Q: What does PBEsol+D3 give for a neutral vacancy on the N sublattice in rhombohedral LiNO₃ (#167) (40 atoms per supercell, pure elements as reference) (remark: doubtful: it includes the strain energy of another functional's geometry)?
A: The formation energy is 3.32 eV.

Q: What does DFT (PBEsol) give for a (110)-oriented tetragonal AlScN₂ surface (#123) (4.3 Å slab)?
A: The mean distance to the nearest neighbour is 2.043 Å, the distance between the film's outermost nuclei is 2.258 Å and the shortest distance between two atoms is 1.939 Å.

Q: What does DFT (PBE) give for a neutral vacancy on the Ti sublattice in monoclinic TiHfSi₄ (#13) (periodic cell with 24 atoms)?
A: The density of states within about 0.4 eV of the Fermi level is 0.431 states/eV per atom.

Task: estimate the PET-MAD-S 1.6 (machine-learned potential) result for the (0001) surface of alpha-Ga2O3 (R-3c) (6.7 Å film).
Answer: surface energy 1.14 J/m²